- Al2CCl2 [R-3m]: r²SCAN+rVV10 interlayer sliding barrier 0.86 meV Å⁻², energy barrier for interlayer sliding at the more resistant gap if two exist 0.86 meV Å⁻²
- IrCu2Zn [P4/mmm], (111) surface: r²SCAN E_surf 1.7 J/m2
- In2GeTeSe [P3m1]: r²SCAN+rVV10 volumetric mass density 5.51 g cm⁻³, energy relative to competing phases 30 meV per atom, E_coh 3.31 eV per atom
- TiNbInB3 [P-3m1]: r²SCAN formation energy per atom -0.8 eV per atom
- AgCrTe2 [R-3m]: r²SCAN+rVV10 volumetric mass density 7.24 g cm⁻³, energy relative to competing phases 63 meV per atom, E_coh 3.24 eV per atom, DOS at the Fermi level 0.19 per eV per atom
- In5SbAs2P2 [C2], (101) surface: r²SCAN+rVV10 E_surf 0.7 J/m2
- rhombohedral NdAlO3: HSE06 (remark: 4f levels left out) calculated E_g 5.8 eV
- RbAg2Se2 [I4/mmm]: r²SCAN magnetic moment 0.0 Bohr magnetons per atom
- SrY2Rh9 [R-3m]: r²SCAN magnetic moment 0.0 Bohr magnetons per atom
- CsHfReN4 [R-3m]: r²SCAN+rVV10 atomic volume 22 Å³ per atom
- Ti4GaC3Bi [R3m]: r²SCAN atomic volume 14 Å³ per atom
- Cu2V4O9 [C2/c]: r²SCAN+U maximum local moment m_max 1.48 Bohr magnetons, net magnetization 0.31 T, energetic preference for ferromagnetism over the lowest-lying alternative ordering 6 meV per magnetic atom